Formula; Space group; System; Theory; Remark; Calculated band gap [eV]
ordered In₀.₆Ga₀.₄Te; I4/mmm; -; v2-sregTM; -; 0.00
intermetallic Ta₄FeRh; -; slab model of the (101) surface, about 8 Å thick, with Ru for the outermost Fe; r²SCAN; -; 0.00
In₂TeMoO₈; Cmmm; (010) face, 6.9 Å film; HSE06; -; 1.83
CaCu₂SiSe₃Te; Cm; -; LAK; -; 1.74
Y2GeCl2; R-3m; sheet, 2 layers; rVV10; doubtful: the gap is so narrow that the bands may be crossed or inverted; 0.10
Sn2S3Se; Cm; -; r2SCAN+D3(BJ); -; 1.41
CuInSn; P42/mmc; (101) surface, 3.6 Å film; PBEsol; -; 0.00
Ca₂N₂I; C2/c; (010) face, 8.1 Å film; HSEsol; -; 1.55
YTiF6; Fm-3m; -; r²SCAN; doubtful: the run may have ended in a false, metastable or unconverged electronic or spin state; 0.00
lead cadmium tin selenide (Pb₂CdSnSe₄); R3m; (112̄0) face, 4.2 Å film; HSE12; -; 2.43
disilicon carbide; I4₁/amd; (110) face, 4.6 Å film; HSE06; -; 0.45
intermetallic Au₅Ag₆Ga; -; slab model of the (001) surface, about 12 Å thick ({110} on the underlying tetragonal axes), with In for the outermost Ag; WC; -; 0.00
magnesium yttrium selenide (MgY₂Se₃); I4/mmm; (110) face, 11.2 Å film; HSE06; -; 0.00
ordered Cd₀.₄Zn₀.₆S₀.₆Se₀.₄; Imm2; (100) face, 6.0 Å film; r²SCAN; -; 2.12
intermetallic CoPdAu₂Sn₄; C2/m; (010) face, 4.1 Å film; PBEsol; -; 0.00
intermetallic Ru₂CuAl₃; -; slab model of the (010) surface, about 12 Å thick ({110} on the underlying cubic axes), with Ir for the outermost Ru; HSE06; -; 0.00